Simulation summary

* MoOCp adsorbed on Mo(110): rev-vdW-DF2 sum of net atomic Bader charges over the adsorbate -1.49 e, ΔWF on adsorption, 1.12 nm² per adsorbate -0.88 eV, top harmonic vibrational frequency of the adsorbed species 3112 cm⁻¹
* CH3CH2O(ads) on Ir(111): rev-vdW-DF2 sum of net atomic Bader charges over the adsorbate -0.38 e, ΔWF on adsorption, 1.03 nm² per adsorbate -0.85 eV, top harmonic vibrational frequency of the adsorbed species 3016 cm⁻¹
* adsorbed NH3 on Ru(10-15) with preadsorbed C2H5 at 5.9 per nm², in-plane cell area 1.35 nm²: rev-vdW-DF2 (remark: the layer has a lower arrangement that the search missed; the search may have missed a lower arrangement of the layer) sum of net atomic Bader charges over the adsorbate 0.12 e, work function shift upon adsorption -0.27 eV, top harmonic vibrational frequency of the adsorbed species 3446 cm⁻¹
* adsorbed N atom on CN-precovered Rh(111), CN precoverage 2.0 × 10¹⁴ cm⁻², in-plane cell area 1.01 nm²: rev-vdW-DF2 sum of net atomic Bader charges over the adsorbate -0.67 e, work function shift upon adsorption 0.09 eV, top harmonic vibrational frequency of the adsorbed species 525 cm⁻¹
* HfCl4 adsorbed on aminated monoclinic HfO2(001), with 3.8 bridging NH2 and 3.8 bridging OH per nm², coverage 0.95 per nm², intact: r²SCAN+rVV10 (remark: the surface is metastable, as it has a lower form) adsorbate charge state from Bader charge analysis (net charge, electron gain negative) -0.13 e, vacuum level shift ΔE_vac due to adsorption 1.51 eV
* Hf(NEt2)4 adsorbed on amorphous SiO2 with 2.1 OSiMe3 and 2.1 OH per nm², molecularly adsorbed at 0.69 per nm²: r²SCAN+rVV10 (remark: one small patch, and a learned potential made the glass; the surface is metastable, as it has a lower form) adsorbate charge state from Bader charge analysis (net charge, electron gain negative) 0.01 e, vacuum level shift ΔE_vac due to adsorption 0.21 eV
* adsorbed Hf(NH2)I4 on Hf/N-terminated HfN(100): rev-vdW-DF2 (remark: the program warned about an electronic state) sum of net atomic Bader charges over the adsorbate -1.08 e, ΔWF on adsorption, 1.03 nm² per adsorbate 1.89 eV, top harmonic vibrational frequency of the adsorbed species 3401 cm⁻¹